Computed values

Ta$_{4}$Sn$_{8}$Pt$_{4}$PSe$_{31}$ [#156] by DFT (LDA) -> electronic DOS in a window of about ±0.4 eV centered on the Fermi energy 0.287 states/eV per atom
Co$_{3}$NiAg$_{2}$Al$_{6}$ [#107] by HISS -> electronic DOS in a window of about ±0.4 eV centered on the Fermi energy 0.201 states/eV per atom, spin polarisation near the Fermi level -15.38 %, largest single-site spin moment (m$_{max}$) 1.629 μ_B